With HSE06 on r²SCAN geometries, we obtain for an O atom (bonded to 1 In and 2 Ga; 2.99 Å from the defect) at an O vacancy holding two H (charge 0; as two H on metals; the missing O was bonded to 1 In and 2 Ga; nearest metals Ga at 2.1 Å, In at 2.1 Å, Ga at 2.4 Å, Ga at 3.2 Å and In at 3.7 Å) in amorphous InGaZnO_x (In/Ga/Zn molar ratio 3/2/1) (remark: such values missed their lab check; a learned potential made the glass) a nuclear quadrupole coupling constant C_Q of ¹⁷O of 5.41 MHz.
Calculations on an O atom (bonded to 2 In and 1 Ga; to 3 In and 1 Ga without the defect; 2.53 Å from the defect) at an O vacancy holding one H (charge +1; as H on metal; the missing O was bonded to 3 In and 1 Ga; nearest metals In at 2.5 Å, In at 2.5 Å, In at 2.7 Å, Ga at 2.7 Å and In at 3.0 Å) in amorphous indium gallium oxide with an atomic In:Ga ratio of 1:1 with LAK on r²SCAN geometries (remark: such values missed their lab check; a learned potential made the glass; includes a lasting rearrangement of the glass) yield a nuclear quadrupole coupling constant C_Q of ¹⁷O of 3.37 MHz.
Calculations on an O atom (bonded to 1 In and 2 Ga; 3.67 Å from the defect) at an O vacancy holding one H (charge +1; as H on metal; the missing O was bonded to 3 Ga; nearest metals Ga at 2.0 Å, Ga at 2.1 Å, Ga at 2.2 Å, In at 3.5 Å and In at 3.7 Å) in amorphous indium gallium oxide with an atomic In:Ga ratio of 1:5 with DFT (r2SCAN) (remark: such values missed their lab check; a learned potential made the glass) yield a nuclear quadrupole coupling constant C_Q of ¹⁷O of 5.40 MHz and an asymmetry ηQ of the quadrupole coupling tensor of 0.17.
With HSE06 on r²SCAN geometries, we obtain for an O atom (bonded to 2 Ga and 1 Zn at 1.80 to 1.97 Å) in amorphous In-Ga-Zn oxide (In:Ga:Zn = 2:3:1) (defect-free, quenched sample 6) (remark: such values missed their lab check; a learned potential made the glass) a nuclear quadrupole coupling constant C_Q of ¹⁷O of 5.68 MHz.
Calculations on an O atom (bonded to 3 In; 2.89 Å from the defect) at an O vacancy holding two H (charge 0; as two H on metals; the missing O was bonded to 3 In; nearest metals In at 1.8 Å, In at 2.2 Å, In at 2.3 Å, In at 3.1 Å and In at 3.3 Å) in amorphous indium zinc oxide with an atomic In:Zn ratio of 5:1 with HSE06 on r²SCAN geometries (remark: such values missed their lab check; a learned potential made the glass; includes a lasting rearrangement of the glass) yield a nuclear quadrupole coupling constant C_Q of ¹⁷O of 5.99 MHz.
With LAK on r²SCAN geometries, we obtain for an O atom (bonded to 4 In; 3.88 Å from the defect) at interstitial H (charge -1; as a hydroxyl; nearest metals Zn at 2.3 Å, In at 2.4 Å, In at 2.5 Å, In at 3.0 Å and In at 3.2 Å) in amorphous In-Ga-Zn oxide (In:Ga:Zn = 3:1:1) (remark: such values missed their lab check; a learned potential made the glass; it may ionize in a larger cell; metals trap two of the electrons, and in HSE06 such forms are almost never as stable as charge +1) a nuclear quadrupole coupling constant C_Q of ¹⁷O of -2.54 MHz.
With HSE06 on r²SCAN geometries, we obtain for an O atom (bonded to 2 Ga and 1 Zn at 1.85 to 2.11 Å) in amorphous Ga-Zn oxide (Ga:Zn = 1:1) (defect-free, quenched sample 6) (remark: such values missed their lab check; a learned potential made the glass) a nuclear quadrupole coupling constant C_Q of ¹⁷O of 5.13 MHz.
With DFT (r2SCAN), we obtain for an O atom (bonded to 2 In and 2 Zn; 3.29 Å from the defect) at an O vacancy (charge 0; the missing O was bonded to 2 In and 2 Zn; nearest metals In at 1.7 Å, Zn at 2.1 Å, Zn at 2.4 Å, In at 2.6 Å and Zn at 3.2 Å) in amorphous indium zinc oxide with an atomic In:Zn ratio of 1:2 (remark: such values missed their lab check; a learned potential made the glass; it may ionize in a larger cell) a nuclear quadrupole coupling constant C_Q of ¹⁷O of 2.04 MHz and an asymmetry ηQ of the quadrupole coupling tensor of 0.46.